otherwise H-saturated Ge(110), reaction H2Se(g) → SeH* + H* (dissociative adsorption) at two bonded surface atoms (bare Ge and bare Ge), 1.36 nm² cell; r2SCAN+rVV10; Se–Ge distance for the bond formed in the reaction, in the product: 2.39 Å; H–Ge distance for the bond formed in the reaction, in the product: 1.54 Å
hexagonal gallium mononitride, interstitial fluorine, in its lowest form at each charge; DD-r2SCAN (remark: not checked against measurements); charge-state -1 relaxation volume, Fermi level pinned to the valence band edge: 8.2 Å^3; relaxation volume in charge state -1 with the Fermi level at the conduction band minimum: 2.1 Å^3; dΔE_f/dε for (001) in-plane biaxial strain (positive in tension), q = -1, εF = 0 at the VBM: -130 meV/%; strain coefficient of the formation energy for uniaxial stress along [100], tension positive, charge state q = -1, EF = VBM: -44 meV/%